* CdInGaSe2Te2 (C2, #5), -1.2% axial strain in the [001] direction: AM05 strain energy per atom 0.425 meV atom⁻¹, axial stress under uniaxial loading (tensile positive) -0.319 GPa
* GaAl2N3 (P63mc, #186), (0001)-plane biaxial strain: -1%: GGA-PBEsol strain energy per atom 3.181 meV atom⁻¹, avg. in-plane stress (+ = tension) -4.664 GPa
* InGa2AsSb2 (P3m1), -2.4% biaxial strain in the (0001) plane: SevenNet-0 (machine-learned potential) strain energy per atom 7.246 meV atom⁻¹, avg. in-plane stress (+ = tension) -1.662 GPa
* BeMgCd2Te4 (P-42m), +1.6% biaxial strain in the (001) plane, other dimensions held: GGA-PBEsol strain energy per atom 4.556 meV atom⁻¹, avg. in-plane stress (+ = tension) 1.446 GPa
* ordered Ga0.75Al0.25P0.25Sb0.75 (Cm, #8), (010)-plane biaxial strain: -2%: r2SCAN+D4 strain energy per atom 9.034 meV atom⁻¹, avg. in-plane stress (+ = tension) -2.795 GPa
* lithia (Fm-3m, #225), +2.4% equibiaxial strain in (110), other strain components zero: r2SCAN-L strain energy per atom 6.428 meV atom⁻¹
* ordered PbSnSe0.5Te1.5 (R3m, #160), (0001)-plane biaxial strain: -1%: r2SCAN+SOC strain energy per atom 1.286 meV atom⁻¹, avg. in-plane stress (+ = tension) -0.643 GPa
* GePTe3 (R-3, #148), (0001)-plane biaxial strain: +1.5%: r2SCAN+D3(BJ) (remark: doubtful: it relaxed to a cell whose proportions differ from the given one's by over 8%) strain energy per atom 2.676 meV atom⁻¹, avg. in-plane stress (+ = tension) 0.879 GPa
* YScIn2N4 (P2/m, #10), (001)-plane biaxial strain: +1.2%: r²SCAN strain energy per atom 4.362 meV atom⁻¹, avg. in-plane stress (+ = tension) 4.739 GPa
* ordered Ga0.5Al0.5BN2 (Amm2, #38), (001)-plane biaxial strain: -2.25%: r²SCAN strain energy per atom 14.14 meV atom⁻¹, avg. in-plane stress (+ = tension) -12.22 GPa
* wurtzite indium(III) nitride, -2.4% axial strain in the [11-20] direction: GGA-PBEsol strain energy per atom 4.461 meV atom⁻¹, axial stress under uniaxial loading (tensile positive) -3.741 GPa
* wurtzite indium(III) antimonide, shear strain of +1.5% between the [0001] and [1-100] directions: PBEsol+D3(BJ) strain energy per atom 0.360 meV atom⁻¹, τ_shear 0.234 GPa
* ordered Mg0.25Zn0.75Te (P-43m, #215), (110)-plane biaxial strain: +3%: LDA strain energy per atom 13.28 meV atom⁻¹, avg. in-plane stress (+ = tension) 2.397 GPa
* B1 magnesium selenide, +2.4% axial strain in the [001] direction: PBEsol+D3 strain energy per atom 4.371 meV atom⁻¹, axial stress under uniaxial loading (tensile positive) 2.808 GPa
* CdI2-type silicon disulfide (P-3m1, #164), +0.75% axial strain in the [11-20] direction: r2SCAN+D3(BJ) strain energy per atom 0.605 meV atom⁻¹, axial stress under uniaxial loading (tensile positive) 1.496 GPa
* Y2O2Te (I4/mmm), -0.8% biaxial strain in the (110) plane: PET-OMAD-S (machine-learned potential) strain energy per atom 1.414 meV atom⁻¹, avg. in-plane stress (+ = tension) -1.670 GPa